Calculated properties

CoSn2 (space group I4/mcm), +3% [110] uniaxial strain, lateral dimensions fixed / DFT (r2SCAN) / minimum optical phonon frequency ω_min at the Γ point (imaginary modes negative): 92.41 1/cm
Al3BP3As (space group Pmm2), (001) in-plane biaxial strain of -1% / ωB97X / theoretical energy band gap: 5.81 eV
SrSn2S3 (space group P-3m1), fixed CaSn2S3 cell / DFT (r2SCAN) / average distance from each atom to its closest neighbor: 2.893 Å / mean Sr-site bond distance (CN = 6): 2.934 Å
TaW (space group Cmme) / DFT (PBEsol) / K0: 261 GPa
CaCu3Si (space group I4mm) / DFT (PBEsol) / DOS near EF (about ±0.2 eV): 0.423 states/eV per atom / GH: 26.36 GPa / Young's modulus E in the Hill approximation: 72.36 GPa / c11: 155.8 GPa / c12: 32.39 GPa / c13: 90.77 GPa
AgHg2GaTe4 (space group I-42m) / BEEF-vdW / c44: 17.46 GPa / Poisson's ratio (Voigt–Reuss–Hill average): 0.331 / vL (polycrystal): 2.756 km/s / aggregate shear-wave velocity VS: 1.386 km/s / Debye temperature from elastic constants: 141.0 K
MgZrRhIn (space group F-43m) / r2SCAN-L / DOS near EF (about ±0.2 eV): 0.542 states/eV per atom / average Fermi velocity: 3.629 10⁵ m/s
Mn2Fe4Al3In3 (space group I4/mmm) / hybrid DFT (HSE06) (remark: doubtful: it relaxed to a cell whose proportions differ from the given one's by over 8%) / total magnetic moment per atom: 1.61 μB/atom
DyRu2P2 (space group I4/mmm) / hybrid DFT (HSE06) / theoretical energy band gap: 0.00 eV
BeZn3Se3Te (space group Pmm2) / hybrid DFT (HSE06) / theoretical Eg (direct): 2.312 eV
Li2RhO2F (space group P-3m1) / DFT (r2SCAN) / average electron effective mass: 1.34 m_e
LaAuGa6 (space group P4/mmm) / DFT (r2SCAN) / ΔHf: -0.48 eV per atom